Calculated properties

Within PBEsol, AlCuY<sub>2</sub> (P4/mmm, tetragonal) is found to have a bulk elastic modulus of 72 GPa.